At the r2SCAN+rVV10 level, the (101) facet of chalcopyrite ZnSiSb2 (remark: may be polar) shows a surface energy of 0.8 J/m². According to diffusion Monte Carlo on cohesion (with LDA's fixed nodes), β-SiB3 has a cohesive energy by diffusion Monte Carlo of 5.72 eV per atom. At the r²SCAN level, the (001) surface of Ca2Cu2Si (Immm) shows a surface energy of 0.7 J/m². According to r²SCAN, the (001) facet of tetragonal MnGaSi (P4/nmm, no. 129) has a work function of 4.8 eV. At the r²SCAN level, the (010) facet of monoclinic YAl3N4 (Cm, no. 8) shows an ionization potential of 4.2 eV. According to r²SCAN, orthorhombic Mg3Rh2Cu (Cmmm, no. 65) has a net moment of 0.0 μB per atom. At the the RPA on formation and cohesion (on r2SCAN's orbitals) level, Mg5TeSe4 (Immm) shows a cohesive energy by the RPA of 3.26 eV per atom and a formation energy by the RPA of -1.41 eV per atom. According to r²SCAN, tetragonal Ti10FeSb5 (I422, no. 97) has an energy of formation of -0.5 eV per atom. At the the RPA on the spins' coupling (on r2SCAN+U's orbitals) level, Tl2NiMn2O6 (R-3) shows a lead of parallel spins by the RPA of -27 meV per magnetic atom. At the r2SCAN+U level, mcconnellite (CuCrO2) shows a density of 5.60 g/cm³ and an energy above competing phases of -59 meV/atom. According to r²SCAN, the (20-23) facet of hexagonal ThCu2Sn (P63/mmc, no. 194) has a work function of 3.9 eV. According to r²SCAN, the (103) facet of chalcopyrite MgGeP2 has a surface energy of 0.9 J/m². At the r²SCAN level, Th2C2As (C2/c) shows a mean linear thermal expansion at 300 K in the full quasi-harmonic approximation by r2SCAN of 6.5 10⁻⁶/K and a share of the positive part of the expansion at 300 K that modes with a negative Grüneisen parameter cancel, by r2SCAN of 0.00 %. According to r²SCAN, CsMgH3 (Pmmn) has a volume of 17 Å³ per atom. According to r²SCAN, the (010) facet of triclinic Fe3Al2Si3 (P-1, no. 2) (no spin) has a work function of 4.8 eV. According to r2SCAN, at 300 K with vibrations, zinc-blende BePo has a volume at 300 K with vibrations by r2SCAN of 25.60 Å³ per atom. According to r²SCAN, orthorhombic FeGa6Sn2 (Amm2, no. 38) has a density of 7.00 g/cm³, an energy above competing phases of 130 meV/atom, a cohesive energy of 3.05 eV/atom and a states at Fermi level of 0.37 per eV per atom. At the r2SCAN+U level, α-Gd2Mo3O12 (remark: the magnetic order is undecided) shows a largest atomic moment of 6.88 μB and a magnetisation of 0.70 T. According to r²SCAN, orthorhombic V4Si2C (Pbam, no. 55) has a shear modulus of 125 GPa and a Young's modulus of 312 GPa. At the r²SCAN level, hexagonal Th2NiP2 (P63/mmc, no. 194) shows an energy of formation of -1.5 eV per atom. At the a test of r2SCAN+U's magnetic order (no splitting calculated) level, CuZnMo2O8 (P1) (remark: not an altermagnet) shows a mean altermagnetic splitting in HSE06 of 0.000 eV. According to r²SCAN, La3Ni2In3 (P-62m) has a shear modulus of 19 GPa and a Young's modulus of 53 GPa. At the r2SCAN+rVV10 level, tetragonal AcAgBi2 (P4/nmm, no. 129) shows a net moment of 0.0 μB per atom. At the G0W0 from HSE06 level, Sr4SeS3 (C2/m) shows a least direct gap by G0W0 from HSE06 of 4.81 eV and an excess of the least direct gap over the band gap by G0W0 from HSE06 of 0.39 eV. At the r2SCAN+rVV10 level, the (331) surface of fluorite-type SrCl2 (Fm-3m) shows a surface energy of 0.4 J/m². At the r²SCAN level, orthorhombic La2AgAuCd (Cmmm, no. 65) shows a shear modulus of 18 GPa and a Young's modulus of 50 GPa. According to diffusion Monte Carlo on cohesion (with LDA's fixed nodes, against r2SCAN), pyrite-type MgTe2 has a correction by diffusion Monte Carlo to the cohesive energy of 0.04 eV per atom. At the HSE06 level, cubic PdZrF6 (Fm-3m, no. 225) shows a volume of 18 Å³ per atom. According to r²SCAN, the (103) facet of tetragonal ThCo2Sn2 (P4/nmm, no. 129) has a surface energy of 1.2 J/m². At the HSEsol level, beta-Ga2Se3 (Cc, no. 9) shows a computed band gap of 2.1 eV. Measurements on Ga2Se3 (Cc) find a band gap of 1.98 eV (β, 300 K, electrical). According to r2SCAN+D4, the (130) surface of Sb2C4O5F12 (C2/c) has a surface energy of 0.1 J/m². At the r2SCAN+rVV10 level, the (201) facet of orthorhombic Rb5TlSe4 (Pmmn, no. 59) shows a surface energy of 0.3 J/m².